Simulation summary

With r2SCAN ΔSCF on r2SCAN+rVV10 geometries, we obtain for an O atom (in HOZn; bonded to H and Zn, and to Zn of the surface) of the adsorbed product of the step O-ZnEt* + OH → O-Zn(OH)* + Et (earlier: ZnEt2 binds at O-H and loses Et as C2H6) on hydroxylated (0001) surface of wurtzite ZnO with 5.6 bridging OH groups per nm² (surface coverage 0.92 nm⁻²) (remark: its lab check passed, but had no case like this; the slab has an unscreened polarization field; the product may have lower forms) a final-state (screening) part of the O 1s shift (relative to the substrate's own line) of 1.18 eV.